formula  symmetry  case  theory  remark  Seebeck coefficient at 600 K (doping 1e+18 per cm³) [μV/K]  Seebeck coefficient at 600 K (doping 1e+19 per cm³) [μV/K]  Seebeck coefficient at 600 K (doping 1e+20 per cm³) [μV/K]  Seebeck coefficient at 600 K (doping 1e+21 per cm³) [μV/K]
tetragonal potassium hexafluoroantimonate  P42/mcm  positive charge carriers (holes)  HSE06+SOC  The holes are so heavy that they may hop rather than move in bands, which the calculation assumes  876  678  480  282